First-principles data

Tricarbonyl(trimethylenemethane)ruthenium adsorbed on TiN(111), with a full layer of NH in the places of the next N (0.93 nm² cell) was studied in r2SCAN+rVV10, where its closest H···H contact between the adsorbed molecule and the surface equals 2.03 Å and its net Bader charge of the adsorbed molecule equals -0.02 e.

Within r2SCAN+rVV10, MoCl5 adsorbed on a full inhibitor layer of butanal (bound by butanal → C4H7O* + ½ H2; 4.0 per nm²), less one molecule per cell, on bare (110) face of tungsten (slab cell with a surface area of 1.48 nm²) (remark: not checked against measurements; the inhibitors move aside, over an unknown barrier) is found to have a molecular adsorption energy, E(surface + molecule) − E(surface) − E(molecule) of -4.65 eV.

Within rev-vdW-DF2//r2SCAN+rVV10, the reaction SiMe2(nOct)(NMe2) → SiMe2(nOct)* + NMe2* (SiMe2(nOct)(NMe2) = (dimethylamino)dimethyl(octyl)silane) on amorphous HfO2 surface with an OH density of 6.7 nm⁻² (slab cell with a surface area of 2.39 nm²) (remark: r2SCAN+rVV10 missed its lab check on barriers; one patch of a glass that a learned potential made) is found to have an apparent barrier (transition state vs. separated reactants) of 0.00 eV.

Within rev-vdW-DF2//r2SCAN+rVV10, the reaction O-H* + NiCp2 → O-Ni(C5H5)* + CpH (NiCp2 = bis(cyclopentadienyl)nickel) on methylated amorphous SiO2 (a model of SiOCH), with 2.8 Si-CH3 and 1.4 OH per nm² (1.45 nm² cell) (remark: not checked against measurements; its electronic state is in doubt; one patch of a glass that a learned potential made; the slab may have a lower form) is found to have an energy change of reaction from isolated reactants to adsorbed products of -0.14 eV and an energy of desorption of the volatile product of 0.53 eV.

The reaction Mo(cht)(CO)2* + H2 → MoH(cht)(CO)2* + H* (with that H on an atom that held the fragment) on amorphous MoO3 with 4.1 OH per nm² (a model of molybdenum's native oxide), carrying the product of Mo(cht)(CO)3 → Mo(cht)(CO)2* + CO (A = 1.46 nm², P = 10 Pa) was studied in transition-state theory on optB88-vdW//r2SCAN+rVV10 (remark: not checked against measurements; a higher saddle may lie on the way; a lower path may exist; a spin crossing wasn't calculated; one patch of a glass that a learned potential made; the adsorbed and transition states count from slightly different forms of the surface; the precursor's own reaction is doubtful; the reference surface relaxed to a lower form; the surface rearranged as it relaxed; with estimated vibrations), where its decadic logarithm of the rate coefficient in s⁻¹ for reaction out of the adsorbed state at 250 °C equals -7.6.

Within rev-vdW-DF2//r2SCAN+rVV10, the reaction MoO2Cl2 → MoOCl2* + O* at a full inhibitor layer of pinacolborane (bound by HBpin → BC6H12O2* + ½ H2; 2.6 per nm²) on bare (110) face of molybdenum (slab cell with a surface area of 1.54 nm²) (remark: not checked against measurements; other bonds change too) is found to have an energy change of reaction from isolated reactants to adsorbed products of -3.49 eV.

Within transition-state theory on rev-vdW-DF2//r2SCAN+rVV10, the reaction [C6H6N]* + MoO2Cl2 → Cl* + [C6H6N]MoO2Cl* at a full inhibitor layer of aniline (bound by aniline → C6H6N* + ½ H2; 4.0 per nm²) on Ru(0001), with a quarter layer of O in hcp hollows (2×2) (1.76 nm² cell, gas at 10 Pa) (remark: not checked against measurements; from a constrained structure, not a true saddle; the product can fall back, so it assumes a further step that takes 1 s; with estimated vibrations) is found to have a log10 of the net rate per site in s⁻¹ at 250 °C, ignoring competing reactions of -22.0, a log10 of the net rate per site in s⁻¹ at 400 °C, ignoring competing reactions of -20.1 and a log10 of the net rate per site in s⁻¹ at 550 °C, ignoring competing reactions of -18.8.

Within transition-state theory on optB88-vdW//r2SCAN+rVV10, the reaction Ir(MeCp)(chd) → Ir(chd)* + MeCp* (Ir(MeCp)(chd) = (1,3-cyclohexadiene)(methylcyclopentadienyl)iridium) at a full inhibitor layer of aniline (bound by aniline → C6H6N* + ½ H2; 5.4 per nm²), less one molecule per cell, on bare Cu(111) (1.48 nm² cell, gas at 10 Pa) (remark: not checked against measurements; a surface atom is drawn up, over an unknown barrier; from a constrained structure, not a true saddle; the inhibitors move aside, over an unknown barrier; with estimated vibrations) is found to have a decadic logarithm of the rate coefficient in s⁻¹ for reaction out of the adsorbed state at 250 °C of -14.4.